DFT results

## rhombohedral silver antimony telluride, neutral interstitial Li, pure-element reservoirs, 28-atom supercell
MACE-MPA-0 (machine-learned potential) results
E_form: -0.79 eV

## Hf1 N5 Zr4 (R-3m)
PET-MAD-S 1.6 (machine-learned potential) results
Voigt–Reuss–Hill shear modulus: 131.6 GPa
E_Hill: 326.5 GPa
c11: 375.6 GPa
c12: 109.9 GPa
c13: 144.9 GPa
c33: 339.1 GPa

## Ge1 Se4 Sn3, two-dimensional structure
revPBE results
remark: doubtful
electron affinity: 3.36 eV

## rock-salt hafnium carbide, (001) face, 11.5 Å thick layer
DFT (PBE) results
remark: doubtful: it includes the strain energy of another functional's geometry
γ_surf: 1.75 J m-2
experimental value: HfC (phase not stated): mean surface energy = 1.825 J/m² (1773 K, multiphase equilibrium)

## MgZnCd2O4 (Amm2)
SevenNet-l3i5 (machine-learned potential) results
compression modulus: 107 GPa

## antimony tribromide (C2/m), two-dimensional structure, 4-layer
PBE+D3(BJ) results
electron affinity: 4.26 eV

## GeSiCSn (P3m1)
DFT (r2SCAN) results
calculated bandgap energy: 0.00 eV

## Al1 Cd1 In1 O4 (R3m), (11-20) face, 8.3 Å thick layer
PBE+D3 results
calculated bandgap energy: 1.26 eV

## rock-salt titanium nitride, (001) face, 6.3 Å thick layer
MEAM (force field) results
γ_surf: 1.79 J m-2

## Co1 Fe1 Sn2 (P6/mmm)
MACE-MPA-0 (machine-learned potential) results
heat of formation: -0.07 eV atom⁻¹

## Bi2Te3 (R-3m), sheet, 2 layers
PBEsol0 results
IP: 5.57 eV
experimental value: Bi2Te3 (R-3m): ionisation energy = 5.3 eV (photoemission threshold)

## boron subarsenide (R-3m), neutral vacant As site, supercell of 56 atoms
DFT (PBEsol) results
total spin magnetic moment of the cell: 0.926 Bohr magnetons
highest spin moment of any atom: 0.210 Bohr magnetons